Simulation summary

Crystal	Symmetry	Case	Functional	Remark	Substitutional energy [eV]
In3La	Pm-3m, #221	Ba atom occupying a La lattice site, 1-in-8 replacement	AM05	doubtful: it includes the strain energy of another functional's geometry	1.24
ordered PdSi0.5Ge0.5	Pmc21, #26	C atom occupying a Si lattice site, 1-in-8 replacement	r²SCAN	doubtful: it includes the strain energy of another functional's geometry	4.13
Te2S	C2	Sb substituting for Te, 1 in 16	PBEsol	-	-0.03
Al3PSb2	Cm, #8	Hg atom occupying an Al lattice site (next to 2 P and 2 Sb), 1-in-15 replacement	PBE+rVV10L	doubtful: it includes the strain energy of another functional's geometry	1.20
diamond (carbon)	-	substitutional P impurity, 1-in-54 replacement	PBEsol+D3(BJ)	doubtful: it includes the strain energy of another functional's geometry	6.32
Ga3Al4P7	R3m	Cd substituting for Ga (site 3 of 3), 1 in 9	LDA	doubtful: it includes the strain energy of another functional's geometry	1.59
Be3MgO4	I-42m	Ga substituting for Mg, 1 in 8	r²SCAN	-	4.89
B3 beryllium selenide	-	Sb atom occupying a Se lattice site, 1-in-27 replacement	PBE+D3(BJ)	doubtful: it includes the strain energy of another functional's geometry	3.52